Computed values

We ran r²SCAN on tetragonal ThNi4P2 (P42/mnm) and found that its volume is 13.6 Å³ per atom.
We ran r2SCAN+D4 on P2O2F4 (P21) and found that its volume is 15.0 Å³ per atom.